InGaZnO4 (amorphous), O atom (bonded to 1 In, 1 Ga and 2 Zn; 3.04 Å from the defect) at an O vacancy (charge 0; the missing O was bonded to 1 In and 3 Zn; nearest metals Zn at 1.7 Å, Zn at 1.9 Å, In at 2.0 Å, Zn at 2.5 Å and Ga at 3.5 Å) by DFT-r2SCAN (remark: not checked against measurements; a learned potential made the glass; it may ionize in a larger cell; with the core hole its sign may differ) → initial-state oxygen 1s core-electron binding energy minus its mean value in the film without defects 0.00 eV, O 1s binding energy shift in the initial-state approximation, relative to the same atom without the defect 0.13 eV
amorphous indium gallium zinc oxide with an atomic ratio of In:Ga:Zn = 2:1:1, O atom (bonded to 2 In and 1 Ga; 3.00 Å from the defect) at an O vacancy (charge 0; the missing O was bonded to 3 In and 1 Ga; nearest metals In at 1.8 Å, Ga at 1.9 Å, In at 2.6 Å, In at 3.4 Å and In at 3.6 Å) by DFT-r2SCAN (remark: not checked against measurements; a learned potential made the glass; with the core hole its sign may differ) → initial-state oxygen 1s core-electron binding energy minus its mean value in the film without defects 0.46 eV, O 1s binding energy shift in the initial-state approximation, relative to the same atom without the defect 0.45 eV
amorphous indium gallium zinc oxide with an atomic ratio of In:Ga:Zn = 1:1:2, O atom (bonded to 2 In and 2 Zn; 3.05 Å from the defect) (the higher in shift of 2 such) at an O vacancy (charge 0; the missing O was bonded to 1 In, 1 Ga and 2 Zn; nearest metals In at 1.5 Å, Zn at 2.2 Å, Zn at 2.3 Å, Ga at 2.7 Å and Zn at 3.5 Å) by DFT-r2SCAN (remark: not checked against measurements; a learned potential made the glass; with the core hole its sign may differ) → initial-state oxygen 1s core-electron binding energy minus its mean value in the film without defects 0.47 eV, O 1s binding energy shift in the initial-state approximation, relative to the same atom without the defect -0.03 eV